Computed values

crystal & space group & system & method & remark & result & experiment \\
\hline
trigonal Mo4S7Se & #156 & bromine substituting for sulfur (site 5 of 7), 3.57% Br doping & HSEsol & - & calculated highest occupied to lowest unoccupied eigenvalue gap 0.000 eV; net magnetic moment of the simulation cell (spin only) 1 Bohr magnetons; largest single-site spin moment (m_max) 0.314 Bohr magnetons & - \\
tetragonal AgC2ZnZr & #119 & (100) facet, film 6.1 angstroms in thickness & GGA-PBE & - & surface energy γ 0.8 J/m^2 & - \\
trigonal CNNbTa & #156 & - & PET-OMAD-S (machine-learned potential) & - & formation energy per atom -1.0 eV/atom & - \\
trigonal AlInN2 & #156 & cadmium substituting for indium (site 3 of 3), 16.7% Cd doping & GGA-PBEsol & doubtful: the moment doesn't fit the electron count, so bands are partly filled on this k-mesh & net magnetic moment of the simulation cell (spin only) 0.519 Bohr magnetons; largest single-site spin moment (m_max) 0.318 Bohr magnetons & - \\
HfTiO4 & P21212 & (010) surface, 7.6 Å film & revPBE & doubtful: it includes the strain energy of another functional's geometry & surface energy γ 1.1 J/m^2 & - \\
monoclinic MoSi4W & #12 & (100) facet, film 15.6 angstroms in thickness & GGA-PBEsol & - & electron work function 4.5 eV & - \\
monoclinic LaO8ScTa2 & #5 & - & DFT-LDA & - & bulk elastic modulus 164 GPa & - \\
In3Al2P3As2 & Cm & neutral P-on-In antisite (site 2 of 3), 30-atom cell, from the pure elements & PET-OMAD-S+D3(BJ) (machine-learned potential) & - & E_form 1.9 eV & - \\
BaCl2 & - & (10-10) film, about 14 Å thick & HSE06@PBE & - & calculated bandgap energy 6.0 eV & - \\
SnPbSi4Ge6 & Cm & - & GGA-PBEsol & - & length of lattice vector a 7.052 Å; unit-cell parameter b 12.16 Å; length of lattice vector c 7.053 Å; density ρ 5.101 g/cc; mean nearest-neighbor separation 2.435 Å; angle β between the conventional lattice vectors a and c 109.9 deg & - \\
CoNi2Si6 & Immm & - & MACE-MPA-0 (machine-learned potential) & - & cell volume per atom 13 Å^3/atom & - \\
InGaS2 & P63mc & - & r²SCAN+D3(BJ) & - & length of lattice vector a 3.713 Å; length of lattice vector c 16.01 Å; density ρ 4.319 g/cc; mean nearest-neighbor separation 2.428 Å; mean interlayer d-spacing 8.006 Å & - \\
tetragonal Bi2Pd & - & (100) facet, film 5.0 angstroms in thickness & GGA-PBEsol & doubtful: it includes the strain energy of another functional's geometry & surface energy γ 0.7 J/m^2 & - \\
monoclinic GeN8Si3Sn2 & #6 & - & PET-OMat-S (machine-learned potential) & - & formation energy per atom -0.4 eV/atom & - \\
trigonal AlAsIn2P2 & #156 & (11-20) facet, film 4.2 angstroms in thickness & PW91 & doubtful: it includes the strain energy of another functional's geometry & surface energy γ 0.5 J/m^2 & - \\
TiC & P63/mmc & (0001) surface, 12.9 Å film & GGA-PBE & - & electron work function 4.1 eV & TiC (Fm-3m): work function 3.53 eV \\
trigonal CrSeTe & #156 & 2D sheet, 3-layer-thick film & r²SCAN & doubtful & electron work function 5.4 eV & - \\
orthorhombic OsB2 & Pmmn & neutral B interstitial, 24-atom cell, Os-rich & rSCAN & doubtful: it includes the strain energy of another functional's geometry & E_form 4.2 eV & - \\
β-N4Si3 & - & sulfur substituting for nitrogen (site 2 of 2), sublattice concentration 1/16 & GGA-PBE & doubtful & net magnetic moment of the simulation cell (spin only) 0.159 Bohr magnetons; largest single-site spin moment (m_max) 0.010 Bohr magnetons & - \\
HfTiGe2 & Amm2 & (010) surface, 3.8 Å film & MS2 & - & mean density of states in a window of roughly ±0.2 eV centred on E_F 1.127 states/eV per atom & - \\
CdCl2-type Cl2Co & - & 2D sheet, 2-layer-thick film & rev-vdW-DF2 & - & largest single-site spin moment (m_max) 2.482 Bohr magnetons & - \\
Ni2AlO4 & I41/amd & Cr substituting for Ni, 1 in 8 & HSE & not the ground state & net magnetic moment of the simulation cell (spin only) 1.889 Bohr magnetons; largest single-site spin moment (m_max) 2.429 Bohr magnetons & - \\
trigonal AlGaN2 & #156 & (11-20) facet, film 7.9 angstroms in thickness & HSE06@PBE & - & IP 6.6 eV & - \\
MnP-type GeNi & - & (001) facet, film 5.7 angstroms in thickness & r²SCAN & - & electron work function 4.5 eV & - \\